Within rSCAN, Ti3Si (Pmmn) is found to have a density of states within about 0.2 eV of the Fermi energy of 0.693 states/eV per atom.